DFT results

Q: What does PBEsol give for the band of the Ge-B stretch of BH2 bonded to two Ge (mixed with the skeletal bend at Ge bonded to B, Ge and two Si; the lower in wavenumber of 2 such; one mode per cell) at the reacting site after the step BH3(g) + H* → BH2* + H2(g) (at a surface Ge atom next to Ge) on H/Si(001)-(2×1) (simulation cell of 2.4 nm²) (remark: not checked against measurements; the product may have lower forms)?
A: The out-of-plane IR intensity per cell is 0.0 km/mol.

Task: estimate the PBEsol result for the band of the bend of OH bonded to Si (the higher in wavenumber of 2 such; one mode per cell) at the reacting site after the step O-SiHCl2* + H2O → O-SiHCl(OH)* + HCl (earlier: SiHCl3 binds at O-H and loses Cl as HCl) on amorphous SiO2 with 4.1 OH per nm² (1.5 nm² cell) (remark: not checked against measurements; one small patch, and a learned potential made the glass; the product may have lower forms).
Answer: out-of-plane IR intensity per cell 30 km/mol

Task: estimate the r²SCAN+rVV10 result for the band of the Ge-Si stretch of SiH3 bonded to Ge (one mode per cell) at the reacting site before the step SiH3* → SiH* + H2(g) (at two bonded surface atoms (Ge-SiH3 and Ge-H)) on (110)-oriented germanium with hydrogen surface termination outside the reaction site (simulation cell of 1.4 nm²) (remark: not checked against measurements; this method's intensities are noisy on Si and Ge, and weak ones by twofold or more).
Answer: out-of-plane IR intensity per cell 0.0 km/mol

Task: estimate the rev-vdW-DF2 result for the band of the antisymmetric N-H stretch of hydrogen-bonded NH2 bonded to Si (the higher in wavenumber of 2 such; one mode per cell) at the reacting site after the step N-MoF5* + NH3 → N-MoF4(NH2)* + HF (earlier: MoF6 binds at N-H and loses F as HF; one surface proton had also moved) on β-Si₃N₄(0001) with surface densities of 6.0 nm⁻² for NH₂ and 6.0 nm⁻² for NH (simulation cell of 1.5 nm²) (remark: not checked against measurements; the product may have lower forms).
Answer: out-of-plane IR intensity per cell 3.7 km/mol